First-principles data

Al4PAs2Sb (Pmm2, no. 25)
functional: PBE
incompressibility: 65 GPa

Al5Sb2As3 (Cm)
functional: PBEsol
hole effective mass (harmonic mean over directions): 0.319 m_e

Ru2GeSi (P2_1, no. 4)
functional: PBE
ΔH_f: -0.43 eV per atom

CeHfN2, thin (110)-oriented layer, ≈7-Å-thick layer, film plane {100} in the underlying cubic frame
functional: PBEsol
unit cell dimension a: 4.738 Å
lattice parameter b: 4.755 Å
average nearest-neighbour interatomic distance: 2.274 Å
separation of the outermost nuclei along the surface normal: 4.991 Å

ZnSnO3(001) slab (C2/m, no. 12), film 17.6 angstroms in thickness
functional: PBEsol
conduction band minimum below the vacuum level: 6.36 eV

HfMoN2(11-20) slab (P-6m2, no. 187), film 5.9 angstroms in thickness
functional: PBE
average nearest-neighbour interatomic distance: 2.094 Å
slab thickness between the outermost nuclei: 4.574 Å
shortest interatomic contact: 2.017 Å

SnPt2S3Se3 (Cm, no. 8), free-standing 2D crystal, number of layers: 1
functional: HSE06@PBE
remark: doubtful
ionization energy: 6.03 eV

WMoS4 (Pmmn), sheet, 2 layers
functional: LDA
ionization energy: 5.67 eV

AsNbO4 (Pmn2_1, no. 31)
functional: MACE-MPA-0+D3(BJ) (machine-learned potential)
ΔH_f: -2.01 eV per atom

Mg3Cu5 (Amm2)
functional: PBEsol
atomic volume: 14.1 Å³ per atom

Na6MnCl8 (Fm-3m)
functional: r2SCAN
ΔH_f: -2.01 eV per atom

In2GaAlP4 (P3m1, no. 156), V(P)^0 (next to 3 Al and 1 In), vs. pure elements, 32 atoms/cell
functional: PBE
remark: doubtful: it includes the strain energy of another functional's geometry
ΔE_f: 3.28 eV